| formula | space group | case | functional | remark | highest-frequency Γ mode without LO–TO splitting [cm⁻¹] |
|---|---|---|---|---|---|
| Ba₂P | Fm3̄m | - | HSEsol | without LO-TO splitting | 194 |
| KHS | P2₁/m | - | PBEsol | without LO-TO splitting | 2551 |
| SnB₂O₃Br₂ | P31m | - | vdW-DF2 | without LO-TO splitting | 1032 |
| CuCo₂Nb | Fm3̄m | ε_biax = +1.5% in the (001) plane | PBEsol | without LO-TO splitting | 249 |
| YRu2GeAs | I4mm | - | HSE06 | without LO-TO splitting | 301 |
| FeB-type TiSi | Pnma | ε_biax = -0.8% in the (100) plane | r²SCAN | without LO-TO splitting | 473 |
| PbTlI₃ | R3̄ | - | HISS | without LO-TO splitting | 97 |
| Al₂CO | R3̄m | ε_biax = +0.75% in the (101̄0) plane | r²SCAN | without LO-TO splitting | 775 |
| In4NAs2Bi | R3m | - | PBEsol | without LO-TO splitting | 499 |
| In2Al3N5 | R3m | at 20 GPa | r²SCAN | without LO-TO splitting | 944 |
| Cd5S3SeTe | Imm2 | - | PET-MAD-S 1.6 (machine-learned potential) | without LO-TO splitting | 272 |
| half-Heusler CoZrAs | - | - | LDA | without LO-TO splitting | 264 |
| Ir₂SmGe₂ | I4/mmm | - | MACE-MPA-0 (machine-learned potential) | without LO-TO splitting | 249 |
| Ge₃S₂BrCl | Cm | - | LDA | without LO-TO splitting | 270 |
| Y6WO12 | R-3 | -2.4% uniaxial strain along [0001] | PBEsol | without LO-TO splitting | 801 |
| Zn₂MgF₆ | P3̄1m | P = 16 GPa | r2SCAN+D4 | without LO-TO splitting | 577 |
| RbCaH2F | P4/mmm | -0.8% uniaxial strain along [100] | N12 | without LO-TO splitting | 1136 |
| NiAs-type SnAu | - | - | HSE06 | without LO-TO splitting | 158 |
| TiPd2 | I4/mmm | +3% uniaxial strain along [100], other dimensions held | HSE06 | without LO-TO splitting | 207 |
| ordered Na₀.₅Cs₀.₅TaS₂ | P3̄m1 | - | PET-MAD-S 1.6 (machine-learned potential) | without LO-TO splitting | 359 |
| Na2PtI6 | R-3 | +1.5% uniaxial strain along [11-20] | HSE06+D3(BJ) | without LO-TO splitting | 190 |
| FeCo2Pt | P4/mmm | - | PBEsol | without LO-TO splitting | 247 |
| NiNb₄ | C2/m | with the lattice vectors of Nb₄Pd | PBEsol | without LO-TO splitting | 211 |
| InCuZnZr | F4̄3m | - | HSE06 | without LO-TO splitting | 190 |